At the PET-MAD-S 1.6 (machine-learned potential) level, CaSc2Pt3 [P4/mmm, No. 123] shows an energy of formation of -1.24 eV per atom.